Calculated properties

RaHfS3 in I4/mcm, gap: HSE06, wavelength: 589, thickness: 500 | r2SCAN+rVV10 with independent particles and HSE06's gap | variation of the optical absorption onset with polarisation: 0.04 eV | optical absorption coefficient α at 589 nm: 3.18 per μm | theoretical maximum solar cell efficiency for a film 500 nm thick: 20.3 % | independent-particle electronic dielectric constant: 7.41